crystal  system  method  remark  energy of the uncleaved crystal above the bulk monoclinic phase (space group P21/c) [meV per cation]
Pca2_1 Hf0.5Zr0.5O2 (111) slab in vacuum (8 cation layers)  P ∥ c, alternating Hf/Zr planes, 4 H2O(ads)/45 Å² on each face  LDA on r²SCAN+rVV10 geometries  not checked against measurements  43.3